LAK on r2SCAN geometries gives an O atom (bonded to 2 In and 2 Zn at 1.92 to 2.12 Å) in amorphous InGaZnO4 with a low mass density of 5.53 g cm⁻³ (undefected host, quenched structure no. 2) (remark: such values missed their lab check; a learned potential made the glass) a ¹⁷O quadrupole coupling C_Q (eQV_zz/h) of -1.40 MHz.